| Formula | Symmetry | System | Method | Remark | Net magnetic moment [μB per atom] |
|---|---|---|---|---|---|
| NbCrTe5 | P21/m | - | HISS | - | 0.42 |
| Fe₃Pt₄Ni₂ | No. 12 | (100)-oriented surface, 3.9 Å film | r2SCAN+rVV10 | - | 1.57 |
| FePt₂Ni₂ | No. 160 | (11-20)-oriented surface, 5.3 Å film | r²SCAN | - | 1.11 |
| ScCoH₃ | No. 63 | (100)-oriented surface, 3.4 Å film | PBEsol+SOC | - | 0.20 |
| BaMoWO₆ | No. 149 | - | HSEsol | - | 0.22 |
| RbMnSe₂ | No. 119 | - | PBEsol+SOC | - | 1.00 |
| ErSeO3Cl | Pnma | (010) surface, 6.9 Å film | GGA-PBEsol | - | 0.50 |
| LaCrSe₃ | No. 62 | (010)-oriented surface, 7.9 Å film | SOGGA | - | 0.60 |
| MnS₆F₂ | No. 12 | - | SOGGA | not the ground state | 0.56 |
| hexagonal UPt₃ | - | (0001)-oriented surface, 9.9 Å film | GGA-PBEsol | - | 0.36 |
| Fe₄IrAl₅ | - | (110) film, about 8 Å thick | HSE12 | - | 1.06 |
| Pd₂Ni | No. 139 | (100)-oriented surface, 4.1 Å film | HSE | - | 0.60 |